Simulation summary

Calculations on ZrSi (Cmcm) (0.2 at.% excess Si) with r2SCAN + transition-state theory with r2SCAN vibrations (remark: this method missed its lab check on diffusion in compounds; a lower path may exist) yield a pre-exponential factor of the net-transport (non-tracer) diffusion coefficient of whole formula units along the b axis of 0.1 cm²/s.